{"formula": "SrInMoF6", "sg": "P-31c", "xc": "r2SCAN+SOC", "anisotropy constant K [MJ/m³]": 0.75, "magnetocrystalline anisotropy energy [meV per magnetic atom]": 0.79, "μ₀H_K [T]": 9.0, "hardness parameter κ": 4.65, "theoretical limit of the magnetic energy product (BH)_max [kJ/m³]": 9}
{"formula": "Bi2GeTe4(0001) on CaF2(111)", "xc": "r2SCAN+rVV10 with HSE06 band edges", "remark": "this method missed its lab check", "conduction-band offset (Bi2GeTe4 minus CaF2) [eV]": -4.77}
{"formula": "2-MnP4", "sg": "P-1", "case": "at the r2SCAN geometry", "xc": "G₀W₀@HSE06", "calculated lowest direct bandgap [eV]": 1.24, "observed": "MnP4 (monoclinic 8-layer (8L), C2/c): band gap 0.28 eV (single crystal, thermal gap, twice the resistivity activation energy, resistivity vs temperature)"}
{"formula": "Ag4AuZn4", "sg": "I4/mmm", "case": "197Au Mössbauer spectroscopy", "xc": "r2SCAN meta-GGA", "nuclear quadrupole splitting of Au [mm/s]": -0.81, "zz component of the Au electric-field-gradient tensor in its principal axis system [×10²¹ V/m²]": -7.66, "ηQ(Au)": 0.00}
{"formula": "ZrCo5B2", "sg": "Immm", "xc": "r2SCAN+SOC", "mL(Zr) with spins along the c direction [Bohr magnetons]": -0.010, "μ_orb of Zr (spins ∥ a) [Bohr magnetons]": -0.012}
{"formula": "Cs2OsCl6", "sg": "Fm-3m", "case": "189Os Mössbauer spectroscopy", "xc": "r2SCAN+rVV10", "Os quadrupole coupling constant [mm/s]": -27.85, "zz component of the Os electric-field-gradient tensor in its principal axis system [×10²¹ V/m²]": -39.1, "ηQ(Os)": 0.00}
{"formula": "Sr4PaN4", "sg": "C2/m", "xc": "r2SCAN+rVV10", "energy separation to the next valence band of the same spin [eV]": 0.38}
{"formula": "BaSiO3", "sg": "R-3m", "case": "interstitial Ba", "xc": "r2SCAN with HSE06 band edges", "remark": "further charges may be stable", "(2+/0) CTL above the VBM [eV]": 3.38, "(2+/0) CTL below the CBM [eV]": 1.93}
{"formula": "a-Ti62N26Zn12", "xc": "r2SCAN meta-GGA", "remark": "a learned potential made the glass", "elastic modulus [GPa]": 137.773}
{"formula": "Ta14NbIr", "sg": "Cmmm", "xc": "r2SCAN meta-GGA", "Ir quadrupolar coupling constant CQ (absolute value) [MHz]": 66.1, "max. NQR freq. (Ir) [MHz]": 35.6}
{"formula": "ordered In0.5Ga0.5As0.5P0.5", "sg": "R3m", "xc": "r2SCAN+rVV10", "In RMS displacement per axis at 0 K [Å]": 0.041, "Ga RMS displacement per axis at 0 K [Å]": 0.044, "As RMS displacement per axis at 0 K [Å]": 0.042, "P RMS displacement per axis at 0 K [Å]": 0.049}
{"formula": "6R-TaSe2", "sg": "R3m", "xc": "r2SCAN meta-GGA", "θCW [K]": 135}
{"formula": "TaFe2Al5", "sg": "I4/mmm", "xc": "r2SCAN+SOC", "Ta orbital magnetic moment (spin quantization axis along [110]) [Bohr magnetons]": -0.006, "Fe orbital magnetic moment (spin quantization axis along [110]) [Bohr magnetons]": 0.052, "Fe orbital magnetic moment (spin quantization axis along [1 −1 0]) [Bohr magnetons]": 0.059}
{"formula": "TaPt2Zn", "sg": "P4/mmm", "xc": "r2SCAN meta-GGA", "Zn quadrupolar coupling constant CQ (absolute value) [MHz]": 0.237, "max. NQR freq. (Zn) [MHz]": 0.071}
{"formula": "La2ScAlO6", "sg": "P2_1/c", "case": "O monovacancy, 4e Wyckoff site, (x, y, z) = (0.19, 0.01, 0.26)", "xc": "DD-RSH-CAM", "(−/2−) CTL above the VBM [eV]": 6.74, "(−/2−) CTL below the CBM [eV]": 0.19}
{"formula": "K2CdP2O7", "sg": "C2/c", "case": "at 300 kelvin", "xc": "r2SCAN meta-GGA", "phonon thermal conductivity (κph) [W/m-K]": 1.5, "isotopically pure lattice thermal conductivity [W/m-K]": 1.5, "phonon thermal conductivity κph in grains of size 100 nm [W/m-K]": 1.3, "lattice component of thermal diffusivity [mm²/s]": 0.70, "heat-capacity-weighted anharmonic linewidth (% of frequency)": 3.3}
{"formula": "2H-MoS2", "sg": "P63/mmc", "case": "P on S's site next to interstitial H", "xc": "HSE06 hybrid DFT", "defect magnetic moment μ in the q = 0 state [Bohr magnetons]": 0}
{"formula": "VAgAu2", "sg": "P4/mmm", "case": "197Au Mössbauer spectroscopy", "xc": "r2SCAN meta-GGA", "nuclear quadrupole splitting of Au [mm/s]": -0.22, "zz component of the Au electric-field-gradient tensor in its principal axis system [×10²¹ V/m²]": -2.12, "ηQ(Au)": 0.00}
{"formula": "wurtz-stannite Cu2HgSiS4", "xc": "GW (G₀W₀@r2SCAN)", "calculated band gap [eV]": 1.57}
{"formula": "K2SrV4O12", "sg": "P4/nbm", "xc": "r2SCAN meta-GGA", "electron–LO-phonon coupling constant αe": 10.5}
{"formula": "I-42d MgGeP2(101) on I-42d CuAlSe2(101), fit 2", "xc": "r2SCAN+rVV10", "remark": "this method missed its lab check", "conduction-band offset (MgGeP2 minus CuAlSe2) [eV]": -0.32}
{"formula": "MgGeAs2(101) on AgAlSe2(101), lattice match 3", "xc": "HSE06 hybrid DFT", "remark": "this method missed its lab check", "conduction-band offset (MgGeAs2 minus AgAlSe2) [eV]": -0.29}
{"formula": "Y3Pt2AuIn3", "sg": "P-62m", "xc": "r2SCAN meta-GGA", "zz component of the Pt electric-field-gradient tensor in its principal axis system [×10²¹ V/m²]": 42.8, "ηQ(Pt)": 0.00, "zz component of the Au electric-field-gradient tensor in its principal axis system [×10²¹ V/m²]": 15.2, "ηQ(Au)": 0.00}
{"formula": "CuZnTi(PO4)3", "sg": "R3c", "case": "neutral Ti monovacancy, under titanium-rich conditions", "xc": "r2SCAN meta-GGA", "remark": "ends as Zn on Ti's site, 4.9 Å from a vacancy of Zn", "formation energy E_f [eV]": 15.48}